Calculated properties

| Crystal | Space group | Case | Functional | Remark | Smallest nearest-neighbour separation between hydrogen atoms [Å] | d_min(H–N) [Å] | d_min(H–Mo) [Å] | Smallest nearest-neighbour separation between nitrogen atoms [Å] | d_min(N–Mo) [Å] | Smallest nearest-neighbour separation between molybdenum atoms [Å] |
|---|---|---|---|---|---|---|---|---|---|---|
| Mo2N | #141 | randomly placed H atoms on N sites, 9% of N sites, equivalent to 3.1 per 100 total lattice sites | DFT (PBEsol) | the perfect host distorts too; even the perfect host changes shape in PBEsol, so it may not keep this structure | 2.78 | 2.87 | 1.93 | 2.76 | 2.06 | 2.65 |